Simulation summary

formula & system & functional & remark & result \\
\hline
amorphous Si46B33H21 at 2.183 g/cm³ & - & r2SCAN+rVV10 & a learned potential made the glass; this method failed its lab check; its conductivities tend to be low & diffuson thermal conductivity (Allen-Feldman) at room temperature 0.588 W/m·K; thermal diffusivity D at room temperature 0.309 mm²/s \\
amorphous Hf$_{0.4}$Si$_{0.34}$Al$_{0.26}$O$_{1.87}$ & - & r2SCAN+rVV10 & a learned potential made the glass; this method failed its lab check; its conductivities tend to be low & diffuson thermal conductivity (Allen-Feldman) at room temperature 0.725 W/m·K; thermal diffusivity D at room temperature 0.328 mm²/s \\
amorphous O$_{0.6667}$Si$_{0.3333}$ & point defect Te$_{\mathrm{Si}}$, site average & DFT-HSE06 & this method failed its lab check; a learned potential made the glass; HSE06 spreads holes too much in silica & ε(2+/+) − E$_v$ 0.35 eV; E$_c$ − ε(2+/+) 7.14 eV; ε(+/0) − E$_v$ 1.21 eV; E$_c$ − ε(+/0) 6.28 eV; ε(0/−) − E$_v$ 5.80 eV; E$_c$ − ε(0/−) 1.69 eV \\
amorphous Ta$_{0.52}$Al$_{0.48}$O$_{2.02}$ & - & r2SCAN+rVV10 & a learned potential made the glass; this method failed its lab check; its conductivities tend to be low & diffuson thermal conductivity (Allen-Feldman) at room temperature 0.763 W/m·K; thermal diffusivity D at room temperature 0.332 mm²/s \\